a mean-field microkinetic model on optB88-vdW//rev-vdW-DF2 (worse than guessing on published processes) predicts that thermal ALD of CuAl2 on Al/Cu-terminated θ-CuAl2(101) from Cu(P(CH3)3)Cp, then Al(N(CH3)2)3, then H2 (doses: 10 Pa for 2 s then 100 Pa for 10 s then 100 Pa for 10 s, with 5 s purges) (remark: this model missed its lab check; the precursor already loosens a ligand as it lands; the model has no sink for the precursor's carbon, so any that stays limits growth; saturation is unsure, as dense layers rebuild the surface; growth, off the film's composition, with solid C favoured; the co-reactant alone keeps depositing its own metal) has a net Al growth per cycle (300 °C) of 0.00 atoms/nm² and a net Cu growth per cycle (300 °C) of 4.1 atoms/nm².
a mean-field microkinetic model on rev-vdW-DF2 (worse than guessing on published processes) gives thermal ALD of CuAl on Al/Cu-terminated η2-CuAl(001) (axes b < c < a) from Cu(hfac)(vtms), then AlI3, then H2 (doses: 10 Pa for 2 s then 100 Pa for 10 s then 100 Pa for 10 s, with 5 s purges, hfac: hexafluoroacetylacetonate, vtms: vinyltrimethylsilane, SiC5H12) (remark: this model missed its lab check; the precursor already loosens a ligand as it lands; the model has no sink for the precursor's carbon, so any that stays limits growth; saturation is unsure, as dense layers rebuild the surface; no growth of CuAl, with solid Al2O3 favoured; that may be false, as this functional puts deposition too far uphill; not yet steady) a net Al growth per cycle (300 °C) of -0.025 atoms/nm² and a net Cu growth per cycle (300 °C) of -0.021 atoms/nm².
a mean-field microkinetic model on r2SCAN+rVV10//rev-vdW-DF2 (worse than guessing on published processes) gives thermal ALD of NiAl on Al-terminated NiAl(100) using Ni(CH2CHCH2)Cp, Al(CH<sub>3</sub>)<sub>2</sub>Cl and H<sub>2</sub> dosed in that order (doses: 10 Pa for 2 s then 100 Pa for 10 s then 100 Pa for 10 s, with 5 s purges) (remark: this model missed its lab check; growth from the precursor alone may be false; the precursor already loosens a ligand as it lands; the model has no sink for the precursor's carbon, so any that stays limits growth; saturation is unsure, as dense layers rebuild the surface; no growth of NiAl, with solid C favoured; that may be false, as this functional puts deposition too far uphill) a net Al growth per cycle (100 °C) of 0.00 atoms/nm², a net Ni growth per cycle (100 °C) of 0.00 atoms/nm², a net Al growth per cycle (200 °C) of 0.018 atoms/nm² and a net Ni growth per cycle (200 °C) of 0.00 atoms/nm².
a mean-field microkinetic model on r2SCAN+rVV10//rev-vdW-DF2 (worse than guessing on published processes) predicts that thermal ALD of ZrAl3 on Al-terminated D023-ZrAl3(110) from ZrF4, then Al(CH3CH(CH2)CH3)3 (doses: 10 Pa for 2 s then 100 Pa for 10 s, with 5 s purges) (remark: this model missed its lab check; the cycles deposit an excess of the co-reactant's metal; the co-reactant alone keeps depositing its own metal) has a net Al growth per cycle (200 °C) of 580 atoms/nm² and a net Zr growth per cycle (200 °C) of 0.037 atoms/nm².
a mean-field microkinetic model on optB88-vdW//rev-vdW-DF2 (worse than guessing on published processes) predicts that Ni<sub>2</sub>Al<sub>3</sub> by thermal atomic layer deposition, NiCp(NO), Al(C<sub>2</sub>H<sub>5</sub>)<sub>3</sub> (AB sequence), on Al-terminated Ni<sub>2</sub>Al<sub>3</sub>(10-11) (doses: 10 Pa for 2 s then 100 Pa for 10 s, with 5 s purges) (remark: this model missed its lab check; growth from the precursor alone may be false; the model has no sink for the precursor's carbon, so any that stays limits growth; no growth of Ni2Al3, with solid C favoured; that may be false, as this functional puts deposition too far uphill; the co-reactant alone keeps depositing its own metal) has a net Al growth per cycle (200 °C) of 0.00 atoms/nm², a net Ni growth per cycle (200 °C) of 0.00 atoms/nm², a net Al growth per cycle (300 °C) of 0.00 atoms/nm², a net Ni growth per cycle (300 °C) of 0.00 atoms/nm², a net Al growth per cycle (400 °C) of 0.00 atoms/nm² and a net Ni growth per cycle (400 °C) of 0.00 atoms/nm².
a mean-field microkinetic model on optB88-vdW//rev-vdW-DF2 (worse than guessing on published processes) predicts that thermal ALD of RuAl on Al/Ru-terminated RuAl(110) from Ru(EtCp)2, then AlH3(N(CH3)3) (doses: 10 Pa for 2 s then 100 Pa for 10 s, with 5 s purges) (remark: this model missed its lab check; the model has no sink for the precursor's carbon, so any that stays limits growth; the cycles deposit an excess of the co-reactant's metal, with solid C favoured; the co-reactant alone keeps depositing its own metal) has a net Al growth per cycle (300 °C) of 1.2e+07 atoms/nm², a net Ru growth per cycle (300 °C) of 0.00 atoms/nm², a net Al growth per cycle (400 °C) of 1.1e+07 atoms/nm² and a net Ru growth per cycle (400 °C) of 0.00 atoms/nm².
a mean-field microkinetic model on rev-vdW-DF2 (worse than guessing on published processes) gives the thermal ALD process for Al<sub>3</sub>Sc with ScCl<sub>3</sub> as the first precursor and Al(C<sub>2</sub>H<sub>5</sub>)<sub>3</sub> as the second reactant on Al- and Sc-co-terminated Al<sub>3</sub>Sc(111) (doses: 10 Pa for 2 s then 100 Pa for 10 s, with 5 s purges) (remark: this model missed its lab check; no growth of Al3Sc, with solid C favoured; that may be false, as this functional puts deposition too far uphill; not yet steady; growth may be false, as a reactant would probably just condense) a net Al growth per cycle (300 °C) of 0.11 atoms/nm².